Simulation summary

[PBE0] SrBrF5 [P-1]: ΔE_f = -2.2 eV/atom